{"compound": "wurtzite InN", "system": "Y_In, charge-neutral", "method": "DFT-PBEsol", "Y–N distance to the 3 nearest N neighbors [Å]": 2.22, "Y–N distance (4th nearest N atom) [Å]": 2.23}